Simulation summary

r²SCAN molecular dynamics predicts that one impact of a neutral 25 eV Ar atom on β-phase Si3N4(0001) bearing NH2 and NH at 6.0 and 6.0 per nm², after addition of HCl at 2.7 per nm² (incident along the normal, on a line that passes 1.67 Å from Cl 1.9 Å above the top and 1.51 Å from H 0.5 Å above the top, slab at 0 K, depths below the host's highest atom, negative above it) (remark: one trajectory, not a mean) has a kinetic energy of the impinging particle at a simulation time of 38.5 fs of 19.58 eV, a kinetic energy of the impinging particle at a simulation time of 45.2 fs of 18.60 eV, a kinetic energy of the impinging particle at a simulation time of 57.8 fs of 9.88 eV, a kinetic energy of the impinging particle at a simulation time of 60.4 fs of 7.90 eV, a kinetic energy of the impinging particle at a simulation time of 125.4 fs of 2.58 eV and a kinetic energy of the impinging particle at a simulation time of 165.8 fs of 5.47 eV.